| crystal | space group | system | theory | calculated band gap Eg [eV] |
|---|---|---|---|---|
| CuAl0.5Sc0.5O2 | R-3m | random alloy | HSE06 hybrid DFT | 3.53 |